First-principles data

Crystal  Symmetry  Case  Theory  Remark  Result  lab value
Ru32Mg31GeP32  Cm  -  DFT-r2SCAN  -  magnetization M 0.00 Bohr magnetons per atom  -
GaTa  Pnma  -  DFT-r2SCAN  -  crystal density 12.82 g/cc; atomisation energy per atom 5.65 eV per atom; N(EF) 0.169 per eV per atom  -
FeB-type CuLa  -  -  DFT-r2SCAN  -  modulus of elasticity in shear 14 GPa; modulus of elasticity 38 GPa  -
Lu2CdSe4  Fd-3m  -  r²SCAN+rVV10  -  crystal density 6.80 g/cc; E_compound − E_competing phases -5 meV/atom; atomisation energy per atom 4.75 eV per atom  density 6.7 g/cm³ (spinel)
Ba3GeO5  I4/mcm  temperature: 300  PET-OMAD, anharmonic (SCPH), static frequency at 300 K, on a structure that the potential relaxed and DFT didn't  -  lowest static optical phonon frequency at Γ (SCPH, ML potential, 300 K) 48 cm⁻¹  -
AlSbI6  P21/m  (011) facet  r²SCAN+rVV10  perhaps lowered by a distortion  surface energy 0.02 J m-2  -
V2Mn3Ca2Sr7O20  C2/m  -  r²SCAN+U  -  maximum magnetic moment on an individual atom 2.54 Bohr magnetons; μ0M 0.00 T; lowest energy among non-FM spin configurations, referenced to FM -25 meV per magnetic atom  -
InLa2O2  I4/mmm  -  r²SCAN+rVV10  -  formation enthalpy -2.68 eV per atom  -